First-principles data

Na7Fe9O18 [P-1] was studied in r²SCAN+U+rVV10, where its calculated direct gap E_g^dir equals 1.04 eV.
Y3SiN4H [I4/mcm] was studied in r2SCAN, where its average volume per atom equals 11.9 Å^3/atom.